Computed values

Q: What does DFT-r2SCAN give for ZrInGa2 (space group I-4m2)?
A: The resistivity times mean free path, ρλ (in the basal plane) is 16.05 10⁻¹⁶ Ω m² and the resistivity times mean free path, ρλ (along c) is 17.69 10⁻¹⁶ Ω m².

Task: estimate the DFT-r2SCAN result for Au (space group Fm-3m) (-3% biaxial strain in the (111) plane).
Answer: resistivity times mean free path, ρλ (in the basal plane) 8.275 10⁻¹⁶ Ω m², resistivity times mean free path, ρλ (along c) 8.719 10⁻¹⁶ Ω m² and mean in-plane stress, positive in tension -6.188 GPa

Q: What does DFT-r2SCAN give for LuScSe2 (space group P4/mmm)?
A: The resistivity times mean free path, ρλ (in the basal plane) is 9.717 10⁻¹⁶ Ω m² and the resistivity times mean free path, ρλ (along c) is 9.826 10⁻¹⁶ Ω m².

Task: estimate the DFT-r2SCAN result for Sc2InO (space group R-3m).
Answer: resistivity times mean free path, ρλ (in the basal plane) 14.55 10⁻¹⁶ Ω m² and resistivity times mean free path, ρλ (along c) 64.18 10⁻¹⁶ Ω m²

Task: estimate the SG4 result for TaAuCu (space group P-6m2).
Answer: resistivity times mean free path, ρλ (in the basal plane) 28.64 10⁻¹⁶ Ω m² and resistivity times mean free path, ρλ (along c) 7.327 10⁻¹⁶ Ω m²

Q: What does DFT-PBEsol give for YHf2N3 (space group P-3m1)?
A: The resistivity times mean free path, ρλ (in the basal plane) is 9.739 10⁻¹⁶ Ω m², the resistivity times mean free path, ρλ (along c) is 10.98 10⁻¹⁶ Ω m², the Poisson's ratio (Hill average) is 0.219, the longitudinal speed of sound in a polycrystal is 6.492 km/s, the transverse speed of sound in a polycrystal is 3.894 km/s and the elastic Debye temperature is 557.1 K.

Task: estimate the DFT-PBEsol result for Sc2Cd2C (space group R-3m).
Answer: resistivity times mean free path, ρλ (in the basal plane) 12.91 10⁻¹⁶ Ω m², resistivity times mean free path, ρλ (along c) 20.52 10⁻¹⁶ Ω m², Poisson's ratio (Hill average) 0.298, longitudinal speed of sound in a polycrystal 4.508 km/s, transverse speed of sound in a polycrystal 2.419 km/s and elastic Debye temperature 304.6 K

Task: estimate the DFT-r2SCAN result for Zr2CSb (space group R-3m).
Answer: resistivity times mean free path, ρλ (in the basal plane) 9.538 10⁻¹⁶ Ω m² and resistivity times mean free path, ρλ (along c) 27.29 10⁻¹⁶ Ω m²